| Compound | Case | Method | Remark | Change in initial-state In 3d binding energy caused by the defect at one atom 3.5 Å from its centre [eV] | Defect-induced O 1s core-level binding energy shift (initial-state approximation, single atom at 3.6 Å from the defect centre, lower-valued of 2 groups there) [eV] | Initial-state contribution to the defect-induced O 1s binding-energy shift ΔEB of an individual atom 3.6 Å from the defect center (algebraically higher of 2 distinct shifts at that distance) [eV] | Change in initial-state O 1s binding energy caused by the defect at one atom 3.7 Å from its centre [eV] |
|---|---|---|---|---|---|---|---|
| a-HfO₂/a-In₃GaZn₂O₈ stack | O vacancy (charge 0; 0.1 Å into the amorphous HfO2 from the interface; nearest its centre are Zn at 1.5 Å, Hf at 2.0 Å and O at 2.1 Å) in a stack | PBEsol on HSE06 geometries | atoms' shifts narrowly missed their lab check; one small model of the interface | -0.04 | -0.32 | 0.03 | 0.01 |